Calculated properties

Ir3 Si7(110) surface (Im-3m, No. 229) (half a layer of Si termination above IrSi) was studied in r²SCAN, where its γ<sub>surf</sub> equals 1.63 J/m^2.